Simulation summary

Task: estimate the optB88-vdW//rev-vdW-DF2 result for the reaction IrCp(CO)* → Ir(Cp)* + CO* on Ir(111) (remark: this method puts whole depositions too far uphill).
Answer: reaction energy relative to isolated adsorbed species, without coadsorbate interactions -0.39 eV

Q: What does PBEsol on HSE06 geometries give for a Si vacancy complexed with Mg at the Si position (V<sub>Si</sub>–Mg<sub>Si</sub>) in 4H-SiC (space group P6<sub>3</sub>mc) (4H polytype, charge +1, spin 3/2, on the quasi-cubic site of Si and the quasi-cubic site of Si, about C1 symmetry, nucleus: Si with 4 C at 1.86 to 1.88 Å, 1.86 Å from the atom with the most spin) (remark: a state with opposed spins is lower; the ground state is unsure; the isotropic part lacks core polarization)?
A: The isotropic hyperfine constant a(²⁹Si) is 7.56 MHz and the anisotropic ²⁹Si hyperfine constant b (A∥ = a + 2b) is 0.37 MHz.

Q: What does LAK + Boltzmann transport with a constant mean free path give for half-Heusler MgPdSb (r2SCAN-relaxed structure) (remark: not checked against measurements)?
A: The orbital contribution to the transverse MR ratio (3-axis avg., B·λ = 100 T·nm) is 0.68 %, the orbital contribution to the transverse MR ratio (3-axis avg., B·λ = 1000 T·nm) is 20 %, the ordinary (orbital) longitudinal magnetoresistance averaged over three axes at a field–mean-free-path product of 100 T nm is 0.77 % and the ordinary (orbital) longitudinal magnetoresistance averaged over three axes at a field–mean-free-path product of 1000 T nm is 18 %.

Q: What does DFT-LDA give for wurtzite-type AlN with indium on 25% of the cation sites, filling adjoining basal planes sequentially (Al<sub>36</sub>In<sub>12</sub>N<sub>48</sub> supercell, cell relaxed to zero stress, no domain walls) (remark: not checked against measurements)?
A: The stiffness matrix element C11 is 325 GPa, the stiffness matrix element C12 is 125 GPa, the stiffness matrix element C13 is 108 GPa, the stiffness matrix element C33 is 366 GPa and the stiffness matrix element C44 is 81 GPa.

Task: estimate the rev-vdW-DF2 result for the reaction CCHCHCC* → CHCHCC* + C* on Al/Ir-terminated IrAl(110) (remark: not checked against measurements).
Answer: reaction energy relative to isolated adsorbed species, without coadsorbate interactions 0.93 eV

Q: What does LAK on r2SCAN geometries give for a Zn atom (bonded to 4 O; 3.86 Å from the defect) at an O vacancy (charge +2; the missing O was bonded to 1 Ga and 2 Zn; nearest metals Zn at 2.5 Å, Zn at 2.5 Å, Ga at 2.9 Å, Ga at 3.1 Å and Ga at 3.4 Å) in amorphous Ga-Zn oxide (Ga:Zn = 1:2) (remark: such values missed their lab check; a learned potential made the glass; includes a lasting rearrangement of the glass)?
A: The electric quadrupole interaction constant C_Q(⁶⁷Zn) is 29.0 MHz.

Task: estimate the HSE06 on r2SCAN geometries result for a Zn atom (bonded to 4 O; 2.54 Å from the defect) at an O vacancy holding two H (charge +2; as one H on metal and a hydroxyl; the missing O was bonded to 3 In and 1 Zn; nearest metals Zn at 1.9 Å, In at 2.2 Å, In at 2.2 Å, In at 2.7 Å and Zn at 3.3 Å) in amorphous oxide of In and Zn in the atomic ratio 1:1 (remark: such values missed their lab check; a learned potential made the glass; the structure isn't a minimum in HSE06).
Answer: electric quadrupole interaction constant C_Q(⁶⁷Zn) 10.0 MHz

Task: estimate the r2SCAN+rVV10 result for the reaction B-N + H2 → B-H + H-N of one molecule with one B-N bond in amorphous sp²-bonded BN (at one 1.51 Å bond picked for a low transition state and for a low product, with the attacked B bonded to 3 N, and the leaving N to 3 B at angles of 105° and 135° to the bond, in the product) (remark: the glass is a bond-switching model).
Answer: leaving-group distance d(B–N_lg) at the attacked B 3.41 angstrom, distance between the attacked B and the attacking H of the molecule 1.19 angstrom, distance between the attacking H of the molecule and the transferred H 4.10 angstrom and distance of the transferred hydrogen atom from the leaving nitrogen atom 1.01 angstrom

Task: estimate the r2SCAN+rVV10 result for a (0001) slab in vacuum with 7 cation layers cleaved from bulk wurtzite GaN (space group P6_3mc) (bare surfaces) (remark: not checked against measurements; unsure, as the film's gap is nearly or fully closed in r2SCAN+rVV10; rough).
Answer: E(triplet) − E(singlet) 0.9 eV

Q: What does BEEF-vdW + harmonic transition-state theory on rescaled rev-vdW-DF2 geometries and vibrations give for O in-diffusion at Al/Sc-terminated Al<sub>3</sub>Sc(111) (θ_O = 4.6 nm⁻² (4 atoms/cell), least-bound atom, IS: lowest subsurface minimum at depth ≤ 2.15 Å, FS: lowest minimum at depth 2.15–4.3 Å, rest of the adlayer still adsorbed) (remark: not checked against measurements; a lower route may have been missed)?
A: The lg(k/s⁻¹) at 200 °C is 0.6, the lg(k/s⁻¹) at 300 °C is 2.8 and the lg(k/s⁻¹) at 400 °C is 4.3.

Task: estimate the rev-vdW-DF2//r2SCAN+rVV10 result for the reaction N-H* + SiH2I2 → N-SiH2I* + HI on amorphous Si3N4 with 4.3 NH2 and 4.3 NH per nm² (1.16 nm² cell) (remark: not checked against measurements; its edge-sharing tetrahedra may be unusually reactive; one patch of a glass that a learned potential made; the slab has a lower form).
Answer: E(separated products) − E(separated reactants) -0.25 eV

Task: estimate the r2SCAN on HSE06 geometries result for a vacancy of Ga next to interstitial H in zinc-blende GaAs (space group F-43m) (charge -1, spin 1/2, about Cs symmetry, nucleus: As with 4 Ga at 2.45 to 2.47 Å, 4.15 Å from the atom with the most spin, mean of 2 alike) (remark: probably depends on the cell's size; rough, as it's sensitive to the k-mesh).
Answer: ⁷⁵As nuclear quadrupole coupling constant 9.03 MHz